Ca20InHg11 (Cmm2) by r2SCAN → DOS within ~0.4 eV of E_F 0.822 states/eV per atom
Ti7NbN8 (R-3m, #166), H_N (site 2 of 4), 4.17% H doping by r²SCAN+D3(BJ) → DOS within ~0.4 eV of E_F 0.398 states/eV per atom